## amorphous In-Ga-Zn-O (In:Ga:Zn = 1:3:6), O atom (of those within 4 Å) whose 1s level changes most at an O vacancy (charge +2)
r²SCAN with a full core hole results
remark: such values missed their lab check; a learned potential made the glass; some sites aren't minima in HSE06; most sites include a lasting rearrangement of the glass
shift of the centroid of the O K-edge absorption (relative to the same atom without the defect, mean over 37 sites): -0.08 eV
shift of the centroid of the O K-edge absorption (relative to the same atom without the defect, lowest of 37 sites): -0.78 eV
shift of the centroid of the O K-edge absorption (relative to the same atom without the defect, highest of 37 sites): 0.42 eV
scatter (1σ) of the shift of the centroid of the O K-edge absorption (over 37 sites): 0.27 eV
shift of the centroid of the O K-edge absorption (relative to the same atom without the defect, mean over the 4 sites where it's bonded to 2 Ga and 1 Zn): -0.09 eV
shift of the centroid of the O K-edge absorption (relative to the same atom without the defect, mean over the 3 sites where it's bonded to 2 Ga and 2 Zn): -0.43 eV

## amorphous In-Ga-Zn oxide (In:Ga:Zn = 4:1:1), hydroxyl's O at interstitial H (charge +1)
LAK with a full core hole on r²SCAN geometries results
remark: such values missed their lab check; a learned potential made the glass; some sites aren't minima in HSE06; some sites include a lasting rearrangement of the glass
shift of the centroid of the O K-edge absorption (relative to the same atom without the defect, mean over 30 sites): 1.03 eV
shift of the centroid of the O K-edge absorption (relative to the same atom without the defect, lowest of 30 sites): 0.67 eV
shift of the centroid of the O K-edge absorption (relative to the same atom without the defect, highest of 30 sites): 1.36 eV
scatter (1σ) of the shift of the centroid of the O K-edge absorption (over 30 sites): 0.20 eV
shift of the centroid of the O K-edge absorption (relative to the same atom without the defect, mean over the 4 sites where it's bonded to 2 In): 1.06 eV
shift of the centroid of the O K-edge absorption (relative to the same atom without the defect, mean over the 4 sites where it's bonded to 2 In and 1 Ga): 1.09 eV